vdW-DF-cx gives Hf6N8TiZr [No. 8] (remark: doubtful: it includes the strain energy of another functional's geometry) an excess enthalpy over a mechanical mixture of Imm2 Hf3ZrN4 and Imm2 Hf3TiN4 of 3.016 meV atom⁻¹.